Simulation summary

| formula | symmetry | functional | compression modulus [GPa] |
|---|---|---|---|
| MgPd8H6 | P-1 | r2SCAN | 138 |
| LaNiZn | P-62m | r2SCAN | 74 |